Simulation summary

According to rev-vdW-DF2, an ordered monolayer of the thiol C8H18S (R-SH → RS* + ½ H2, R = octyl) on pristine (110) facet of Cu (5.58 × 10¹⁴ molecules/cm², 1 per cell) (remark: not checked against measurements; without the metal adatoms that real thiolates bind; a thicker slab binds a little more weakly) has a reaction energy per molecule (from the uncoated surface and the gas, negative if favourable) of -2.08 eV and a reaction energy per area (from the uncoated surface and the gas, negative if favourable) of -11.6 eV/nm².